* polar o-phase (Pca21) Hf$_{0.5}$Zr$_{0.5}$O$_{2}$ (011) film with 16 layers of metal ions and vacuum on both sides, clean slab, c as the polar axis, Hf layers alternating with Zr layers: r2SCAN on r2SCAN+rVV10 geometries (remark: not checked against measurements) E(parent bulk) − E(monoclinic P21/c bulk) 54.6 meV per cation